Formula & Symmetry & System & Method & Remark & Result \\
\hline
non-crystalline In-Zn oxide of metal composition In:Zn = 1:3 & - & Zn atom (bonded to 4 O; 2.62 Å from the defect) at interstitial H (charge -1; as H on metal; nearest metals In at 2.0 Å, In at 2.1 Å, Zn at 2.4 Å, Zn at 2.6 Å and Zn at 2.7 Å) & LAK on r²SCAN geometries & such values missed their lab check; a learned potential made the glass; usually not the lowest form at this charge & C_Q(⁶⁷Zn) 15.0 MHz \\
delta-gallium & - & after r2SCAN structural relaxation & LAK & - & Fermi velocity averaged over the Fermi surface 10.3 ×10⁵ m/s \\
perovskite SrTiO3 with 2 Sn for Ti in 8 formula units & - & one quasi-random cell, stress-free, space group Cmc21, pseudocubic axes a ≤ b ≤ c & DFT-LDA & not checked against measurements & lattice constant a 3.879 Å; unit-cell dimension b 3.899 Å; unit-cell edge length c 3.899 Å; cell volume per formula unit 58.95 Å3; mean bridging-anion bond angle between neighbouring octahedra 166.8 deg; largest cell-angle deviation Δθ$_{max}$ from 90° 0.3 deg \\
ALD surface step Al(CH$_3$CH(CH$_2$)CH$_3$)Br$_2$* → AlBr$_2$* + CH$_3$CH(CH$_2$)CH$_3$* on the Al/Sc-terminated Al$_3$Sc(111) slab & - & - & r²SCAN+rVV10//rev-vdW-DF2 & this method puts whole depositions too far uphill & reaction energy with each species adsorbed separately 0.32 eV \\
CoGa$_3$ & P4$_2$/mnm, #136 & after r2SCAN structural relaxation & HSE06 + Boltzmann transport with a constant relaxation time & the same calculation in r2SCAN missed its lab check on Hall coefficients for a constant mean free path; the mean Hall coefficient's sign depends on the scattering that is assumed & ordinary low-field Hall coefficient R$_H$ for B ∥ a at 295 K (negative for electrons) 3.24 ×10⁻¹⁰ m³/C; low-field ordinary R$_H$ (295 K, H ∥ c) -9.46 ×10⁻¹⁰ m³/C; orientation-averaged normal Hall coefficient at 295 K (low field, negative for n-type conduction) -0.993 ×10⁻¹⁰ m³/C \\
gaseous CH3C(O)CHCO & - & 10 Pa partial pressure, N$_2$ buffer gas at 100 Pa & unimolecular rate theory on r²SCAN-D4//PBE0-D3(BJ) & the same calculation in ωB97M-V missed its lab check on main-group rates; faster routes may be missing; the fastest channel needs a change of spin, so may be far slower & lg(k$_{upper}$ / s⁻¹) at 100 °C, one-step unimolecular decomposition, sum over channels -25.6; lg(k$_{upper}$ / s⁻¹) at 200 °C, one-step unimolecular decomposition, sum over channels -16.2; lg(k$_{upper}$ / s⁻¹) at 300 °C, one-step unimolecular decomposition, sum over channels -10.1; lg(k$_{upper}$ / s⁻¹) at 400 °C, one-step unimolecular decomposition, sum over channels -5.8; minimum possible temperature for the overall single-step unimolecular decomposition rate to reach 0.01 s⁻¹ 535 °C \\
a Ge dangling bond (backed by three Si) near the interface of SiO2 on relaxed Si0.75Ge0.25(001) & - & 0.5 Å into the Si0.75Ge0.25 from interface 2, total charge 0, reaction: Ge• + H2 → Ge-H + H & LC-ωPBE & one path at one site in one model; the released atom ends up bonded, not free; the same calculation in HSE06 missed its lab check & E$_a$,rev 1.38 eV \\
zircon (ZrSiO$_4$) & - & vacant oxygen site, energetically preferred configuration in each charge state & DD-r²SCAN & not checked against measurements & Ω$_{rel}$ for q = +2 with E$_F$ at the valence-band maximum 2.3 Å3; relaxation volume in charge state +2 with the Fermi level at the conduction band minimum 10.9 Å3; linear strain dependence of the formation energy under in-plane biaxial tension on (001), defect charge +2, Fermi level pinned at the valence band edge -53 meV/%; minimum ∂E$_{form}$/∂ε over orientations, uniaxial tension along [100] with lateral relaxation, charge state +2, Fermi level at E$_v$ -112 meV/%; formation energy change per unit tensile strain under [100] uniaxial stress, highest value over orientations, q = +2, E$_F$ at the valence band maximum 62 meV/% \\